{"compound": "C40 vanadium disilicide", "system": "(0001) face, 4.2 Å film", "experimental value": "VSi2 (P6222): work function = 3.2 eV (298 K)", "method": "DFT (PBEsol)", "electron work function [eV]": 4.42}
{"compound": "MgSnO3", "system": "(0001) film, about 10 Å thick", "method": "HSEsol", "calculated smallest direct gap [eV]": 4.590}
{"compound": "FeCo", "space_group": "P6̄m2", "system": "(112̄0) face, 6.1 Å film", "method": "SevenNet-l3i5 (machine-learned potential)", "surface energy γ [J/m²]": 3.38}
{"compound": "Li5SbO5", "space_group": "C2/m", "method": "HSE06@PBE", "calculated width of the largest electronic gap close to E_F [eV]": 4.580, "calculated HOMO-LUMO energy gap ΔE_HL [eV]": 4.580}
{"compound": "gamma-MoNi₃", "system": "(100) face, 8.3 Å film", "method": "DFT-LDA", "mean nearest-neighbour distance [angstrom]": 2.435, "extent of the slab's atomic coordinates along the surface normal [angstrom]": 6.148, "shortest interatomic distance d_min [angstrom]": 2.419}
{"compound": "IrNiSi₂", "space_group": "Pmn2₁", "system": "(100) face, 3.5 Å film", "method": "r2SCAN meta-GGA", "electronic DOS in a window of about ±0.2 eV centered on the Fermi energy [states/eV per atom]": 0.680}
{"compound": "Hf₂ZrS₄Te₂", "system": "neutral Te antisite on the Hf site in a sheet, 36-atom cell", "method": "HSE06@PBE", "electron affinity (EA) [eV]": 4.49}
{"compound": "TaGeSi", "space_group": "P3212", "method": "DFT (PBEsol)", "V/N [Å3/atom]": 15.1}
{"compound": "InGa₂N₃", "space_group": "Cmc2₁", "method": "r2SCAN+D3(BJ)", "electron effective mass [m₀]": 0.14}
{"compound": "KCdSb", "space_group": "P4/nmm", "system": "Te substituting for Sb, 1 in 8", "method": "DFT (PBEsol)", "calculated HOMO-LUMO energy gap ΔE_HL [eV]": 0.000}
{"compound": "CaCl2-type TiO2", "space_group": "Pnnm", "system": "F substituting for O, under -1.5% of biaxial strain in the (100) plane, 1 in 32", "method": "DFT (PBE)", "length of lattice vector a [angstrom]": 4.574, "lattice parameter b [angstrom]": 4.750, "c-axis lattice parameter [angstrom]": 2.919, "mean dopant–neighbour distance over the 3 closest atoms [angstrom]": 2.139, "per-atom volume change ΔV/V_0 [%]": 0.442}
{"compound": "Mo₃S₄SeTe", "space_group": "Cm", "method": "r2SCAN+D3(BJ)", "electron effective mass [m₀]": 0.64}
{"compound": "InAlO3", "space_group": "P63/mmc", "system": "(10-10) surface, 8.5 Å film", "method": "PBE+D3(BJ)", "VBM depth below vacuum [eV]": 5.72}
{"compound": "Li₄Zn₄As₃P", "space_group": "P4̄3m", "method": "RPBE", "V/N [Å3/atom]": 17.9}
{"compound": "GaAlO3", "space_group": "R3m", "system": "sheet, 1 layer", "method": "PBE+D3(BJ)", "mean nearest-neighbour distance [angstrom]": 1.832, "separation of the outermost nuclei along the surface normal [angstrom]": 4.452, "length of lattice vector a [angstrom]": 2.988}
{"compound": "silver(I) iodide", "space_group": "I4̄m2", "system": "neutral Ag vacancy, under +3% of biaxial strain in the (001) plane, 32-atom cell, Ag-rich", "method": "PET-OMat-S (machine-learned potential)", "energy of formation [eV]": 0.28}
{"compound": "GST-225", "space_group": "Cm", "system": "(010) face, 12.0 Å film", "method": "PW91", "VBM depth below vacuum [eV]": 4.54}
{"compound": "InGa₂Al₃As₅P", "space_group": "Cm", "method": "PET-OMat-S (machine-learned potential)", "shear modulus (VRH average) [GPa]": 36.62, "Young's modulus (Voigt–Reuss–Hill average) [GPa]": 92.13, "frequency of the highest optical mode at Γ in the computed cell [cm-1]": 408.2, "energy of mixing ΔE_mix (reference states: InGa₂Al₃As₆ and InGa₂Al₃P₆, both in space group Cm) [meV per atom]": 1.649}
{"compound": "LuSc₃Ga₂Al₂O₁₂", "space_group": "R3", "method": "PBE0", "calculated band gap [eV]": 6.81}
{"compound": "4H-tin(IV) selenide", "space_group": "P6₃mc", "system": "free-standing 2D crystal, 3 layers", "experimental value": "SnSe2 (P-3m1): electron affinity = 5.18 eV (n-type)", "method": "RPBE+D3", "electron affinity (EA) [eV]": 5.24}
{"compound": "Mn₃Ir", "system": "film with its surfaces parallel to the (0001) planes, about 8 Å thick", "method": "DFT-LDA", "electron work function [eV]": 5.08}
{"compound": "RbKS₃", "space_group": "Cmc2₁", "method": "WC", "calculated band gap [eV]": 1.28}
{"compound": "Ir3SnO8", "space_group": "P2/m", "method": "r2SCAN meta-GGA", "electronic DOS in a window of about ±0.4 eV centered on the Fermi energy [states/eV per atom]": 0.405}
{"compound": "Sn₂GeS₂Se₄", "system": "neutral S vacancy (next to 2 Ge and 1 Sn) in a sheet, 27-atom cell", "method": "DFT (PBEsol)", "remark": "doubtful", "VBM depth below vacuum [eV]": 5.45}